DFT results

r²SCAN+rVV10 run on a CuInP2S6-type monolayer of CuInP2S6, at +1% biaxial strain, uniform polarization reversal at fixed lattice, at the transition state (remark: not checked against measurements) finished: min. In-S bond length (In CN 6) = 2.59 angstrom, largest In–S interatomic distance for In with 6 neighbours = 2.79 angstrom, min. Cu-S bond length (Cu CN 6) = 2.32 angstrom, largest Cu–S interatomic distance for Cu with 6 neighbours = 3.27 angstrom
PBE0-D3(BJ) run on gaseous [In(SH)3]2 finished: closest In-S separation between the central atom and its ligands = 2.390 angstrom, maximum centre–ligand In–S bond distance = 2.600 angstrom, intrinsic atomic orbital charge on the central In = 0.67 e, QTAIM charge on the central In = 1.33 e, M···M distance (M = central atom) = 3.507 angstrom
r²SCAN+rVV10 run on In2S3 analogue of monolayer α-In2Se3, subjected to +1% biaxial strain, after structural optimization of a polar input geometry, tetracoordinate metal beneath hexacoordinate metal (remark: not checked against measurements) finished: min. In-S bond length (In CN 4) = 2.38 angstrom, largest In–S interatomic distance for In with 4 neighbours = 2.52 angstrom, min. In-S bond length (In CN 6) = 2.55 angstrom, largest In–S interatomic distance for In with 6 neighbours = 2.78 angstrom